Calculated properties

DFT (r2SCAN) gives a neutral iron-on-tin antisite (Fe_Sn) in SnFeRuZr (F-43m) (32-atom cell) (remark: doubtful: the moment doesn't fit the electron count, so bands are partly filled on this k-mesh) a M_tot per cell of 4.918 μ_B and a maximum atom-resolved spin moment of 3.374 μ_B.